Computed values

Calculations on the (111) surface of antiperovskite Fe3RhN (space group Pm-3m) (ending in half a plane of N over Fe3Rh) with r2SCAN yield an outer atoms move out from slab middle (N) of -0.02 Å.

Calculations on the tetragonal LaTi₂Ir₂ (101) surface (space group I4/mmm, tetragonal) (terminated by half a layer of La, with Ti beneath) with r2SCAN yield an outer atoms move out from slab middle (La) of -0.36 Å.

With r2SCAN, we obtain for the monoclinic La₂ZnO₄ (010) surface (space group C2/m, monoclinic) (La₂ZnO₄-terminated, with La₂ZnO₄ beneath) an outer atoms move out from slab middle (Zn) of -0.16 Å and an outer atoms move out from slab middle (La) of -0.12 Å.

Calculations on the (010) surface of AgGaSeS (space group Cc) (ending in S over Ga) with r2SCAN yield an outer atoms move out from slab middle (S) of 0.30 Å.

With r2SCAN, we obtain for the (010) surface of LaRu2B2 (space group Fddd) (ending in B over LaRu2) an outer atoms move out from slab middle (B) of -0.32 Å.

With r2SCAN, we obtain for the tetragonal Tb₂Cu₂In (110) surface (space group P4/mbm, tetragonal) (terminated by half a layer of In, with Tb beneath) an outer atoms move out from slab middle (In) of -0.21 Å.

With r2SCAN+rVV10, we obtain for the I-Cu₂WS₄ (001) surface (terminated by 2 S, with Cu₂W beneath) an outer atoms move out from slab middle (S) of 0.02 Å.

With r2SCAN, we obtain for the (10-11) surface of SrAg2S2 (space group P-3m1) (ending in Ag over S) an outer atoms move out from slab middle (Ag) of -0.70 Å.

With r2SCAN, we obtain for the triclinic TiSn₄O₁₀ (1̄12) surface (space group P1̄, triclinic) (terminated by 5 O, with Ti₂Sn₈O₁₀ beneath) an outer atoms move out from slab middle (O) of 0.04 Å.

Calculations on the triclinic K₂CdSb(SH)S₃ (001) surface (space group P1̄, triclinic) (H-terminated, with S, K and Cd beneath) with r2SCAN+rVV10 yield an outer atoms move out from slab middle (H) of -0.08 Å.

Calculations on the (011) surface of InGa3O6 (space group P-1) (ending in Ga over O) with r2SCAN yield an outer atoms move out from slab middle (Ga) of -0.65 Å.

With r2SCAN, we obtain for the orthorhombic TiAsSe (011) surface (space group Immm, orthorhombic) (Se-terminated, with As beneath) an outer atoms move out from slab middle (Se) of 0.22 Å.

Calculations on the monoclinic Sr₂AgAuO₄ (010) surface (space group C2/m, monoclinic) (terminated by half a layer of Sr, with O beneath) with r2SCAN yield an outer atoms move out from slab middle (Sr) of -0.28 Å.

Calculations on the inverse spinel NiAl₂O₄ (100) surface (space group P4₁22, tetragonal) (terminated by half a layer of Ni₂O₄, with NiAl₃O₄ beneath) with r2SCAN+U yield an outer atoms move out from slab middle (Ni) of -0.13 Å.

Calculations on the orthorhombic Sc₄ZrN₅ (001) surface (space group Immm, orthorhombic) (terminated by half a layer of ZrN, with ScN beneath) with r2SCAN yield an outer atoms move out from slab middle (Zr) of -0.23 Å and an outer atoms move out from slab middle (N) of -0.14 Å.

With r2SCAN, we obtain for the (01-12) surface of V3Mo3Sb2 (space group R32) (ending in Sb over VMo) an outer atoms move out from slab middle (Sb) of 0.08 Å.